{"compound": "melt-quenched amorphous InGaZnO4 (quench rate 270 K/ps)", "system": "O atom (of a hydroxyl; neighbours In at 2.15 Å (which has 5 O), In at 2.19 Å (6 O); H at 0.972 Å; 0.97 Å from the defect) at interstitial H (charge +1; as a hydroxyl; nearest metals Zn at 2.6 Å, In at 2.6 Å, In at 2.7 Å, Ga at 3.4 Å and Ga at 3.4 Å)", "method": "r²SCAN ΔSCF", "remark": "a learned potential made the glass; without the cell's charged background, about 0.2 eV higher per unit of positive charge", "O 1s binding energy relative to the average for oxygen in the defect-free film [eV]": 1.73}